Formula & Symmetry & Method & Theoretical band-gap energy [eV] \\
\hline
TaTiW$_{8}$ & P$\bar{1}$, no. 2 & optB86b-vdW & 0.00 \\
Sc3InN4 & Pmmm & revTPSS & 0.72 \\